First-principles data

When orthorhombic Li2Pd3Au7 (space group Fmmm, No. 69) is calculated with linear response in r²SCAN, the total EPC strength is 0.16.
When Sc2MgO (space group R-3m) is calculated with linear response in r²SCAN, the total EPC strength is 0.419.